First-principles data

monoclinic HfO2 in P2_1/c, interstitial copper paired with a sulfur-for-oxygen substitution, charge 0, spin 1/2, on the O site with 3 Hf at a mean 2.08 Å, about C1 symmetry, nucleus: O with 4 Hf at 2.10 to 2.26 Å and 1 Cu at 2.31 Å, 2.31 Å from the atom with the most spin | HSE06 (remark: this charge is never the stable one) | isotropic ¹⁷O hyperfine coupling a: -54.9 MHz | axial ¹⁷O hyperfine coupling b (A∥ = a + 2b): -10.5 MHz | quadrupole coupling eQVzz/h of ¹⁷O: 1.33 MHz | field-gradient asymmetry η: 0.14 | net spin on the atom (in its Voronoi cell): 0.079 electrons | net s spin on the atom (in its PAW sphere): 0.006 electrons
alpha-Al2O3 in R-3c, niobium-for-aluminum substitution, charge +1, spin 1/2, about C1 symmetry, nucleus: O with 3 Al at 1.86 to 1.99 Å and 1 Nb at 2.01 Å, 2.01 Å from the atom with the most spin | HSE06 | isotropic ¹⁷O hyperfine coupling a: -0.68 MHz | axial ¹⁷O hyperfine coupling b (A∥ = a + 2b): -7.24 MHz | net spin on the atom (in its Voronoi cell): 0.060 electrons | net p spin on the atom (in its PAW sphere): 0.021 electrons